{"compound": "RhCuAl2", "space_group": "P4/mmm", "system": "(110) surface, 4.2 Å film", "method": "PET-OMat-S (machine-learned potential)", "surface energy σ [J/m²]": 1.39}
{"compound": "La4N3H3", "space_group": "P2/m, #10", "system": "(100) surface plane, film thickness 18.0 Å", "method": "DFT (PBEsol)", "surface energy σ [J/m²]": 0.73}
{"compound": "Cr2In", "space_group": "I4/mmm, #139", "system": "(110) surface plane, film thickness 8.5 Å", "method": "DFT (r2SCAN)", "surface energy σ [J/m²]": 1.44}
{"compound": "Ge2SiC", "space_group": "P3m1", "system": "(11-20) surface, 3.5 Å film", "method": "DFT (PBEsol)", "surface energy σ [J/m²]": 0.49}